Computed values

ordered CuGa0.5Al0.5O2 (space group P-3m1, no. 164), at 12 GPa; PBEsol; min. optical phonon freq. at Γ (imag. as negative): 51.40 cm⁻¹; mean phonon thermal conductivity κ_ph at a temperature of 300 K: 52.56 W m⁻¹ K⁻¹; lattice thermal conductivity perpendicular to the c axis at 300 K: 48.34 W m⁻¹ K⁻¹; c-axis κ_lat at 300 K: 61.00 W m⁻¹ K⁻¹; isotopically pure lattice thermal conductivity κ_pure at 300 K, averaged over x, y and z: 53.55 W m⁻¹ K⁻¹
LaY2Cu3O6 (space group C2/m, no. 12); PBEsol+U (remark: doubtful: it includes the strain energy of another functional's geometry); energy of mixing ΔE_mix (reference states: YCuO2 and LaCuO2, both in space group R-3m): 10.25 meV atom⁻¹
ordered GaSn0.5Si0.5Se (space group R3m, no. 160); rVV10; Voigt–Reuss–Hill shear modulus: 17.92 GPa; aggregate Young's modulus Y (VRH): 46.00 GPa; elastic modulus C11: 79.83 GPa; elastic modulus C12: 26.88 GPa; elastic modulus C13: 17.48 GPa; elastic modulus C33: 47.90 GPa
YAgGe (space group P63mc, no. 186); r2SCAN; min. optical phonon freq. at Γ (imag. as negative): 87.85 cm⁻¹
TaAl4 (space group I4/m, no. 87); SOGGA; volume: 15.9 Å³ per atom
ZrAgAu4 (space group F-43m); PBEsol; bulk modulus B_0: 159 GPa
ordered Sn0.5Ge0.25Si0.25 (space group Fmm2, no. 42), -0.5% (100) biaxial strain; r2SCAN+D3(BJ); density of states within about 0.2 eV of the Fermi energy: 0.071 states/eV per atom
MgLaCuGa (space group F-43m, no. 216); PET-MAD-S 1.6 (machine-learned potential); Voigt–Reuss–Hill shear modulus: 15.62 GPa; aggregate Young's modulus Y (VRH): 42.94 GPa; elastic modulus C11: 88.39 GPa; elastic modulus C12: 41.29 GPa; elastic modulus C44: 11.80 GPa; VRH Poisson's ratio: 0.374
Ba3Hf2ZrO9 (space group Cmmm, no. 65); HSE06; calculated min. direct gap: 5.189 eV
NiAuSn (space group I4/mmm, no. 139), uniaxial [100] strain of -0.75%; LDA; volume: 16.6 Å³ per atom
Ag4ZnCuAl2 (space group Cmmm, no. 65), cell parameters taken from Pd4ZnCuAl2; HSE06; calculated bandgap energy: 0.00 eV
Sr4Ir2Pt2C3N (space group Fmmm, no. 69); r2SCAN+SOC; volume: 19.5 Å³ per atom
Na2Ag3Br5 (space group C2/m); r2SCAN; static k value: 9.7
NiCuAs (space group F-43m, no. 216); PBEsol; bulk modulus B_0: 146 GPa
Ta2Co (space group I4/mcm, no. 140); PBEsol; density of states within about 0.2 eV of the Fermi energy: 0.830 states/eV per atom
LiInCu4 (space group F-43m); PET-OMAD-S (machine-learned potential); volume: 13.6 Å³ per atom
TiCoNiAl (space group Pmmm, no. 47); HSE06; density of states within about 0.2 eV of the Fermi energy: 0.463 states/eV per atom; mean magnitude of the group velocity on the Fermi surface: 4.682 10⁵ m/s
ordered Cs0.2K0.6Rb0.2F (space group Cm, no. 8); PBEsol; highest Gamma-point phonon wavenumber of the calculated cell: 251.7 cm⁻¹; energy of mixing ΔE_mix (reference states: CsRb4F5 and CsK4F5, both in space group C2/m): 1.955 meV atom⁻¹
SnPtS2Se2 (space group P-6m2, no. 187); SCAN+rVV10; density of states within about 0.2 eV of the Fermi energy: 0.401 states/eV per atom
Sr2RuH6 (space group Fm-3m), +3% biaxial strain in the (001) plane; r2SCAN+D3(BJ)-ATM; total energy per atom referenced to zero strain: 8.039 meV atom⁻¹; avg. in-plane stress (+ = tension): 3.438 GPa
Li2Cu2TiS4 (space group I-42m, no. 121); PET-MAD-S 1.6 (machine-learned potential); ΔE_f: -1.19 eV atom⁻¹
Nb8Ni3Ru (space group C2/m, no. 12), -3% biaxial strain in (001), no Poisson relaxation; PET-OMAD-S (machine-learned potential); total energy per atom referenced to zero strain: 34.84 meV atom⁻¹; avg. in-plane stress (+ = tension): -12.97 GPa
Ag4TiTe4 (space group I-42m, no. 121), -4.5% biaxial strain in (110), no Poisson relaxation; r2SCAN; ε_∞ (isotropic average): 10.24; direction-averaged n(0): 3.200
ScV3B8 (space group P6/mmm, no. 191); PET-OMat-S (machine-learned potential) (remark: without LO-TO splitting); maximum zone-center phonon frequency (no LO-TO splitting): 884 cm⁻¹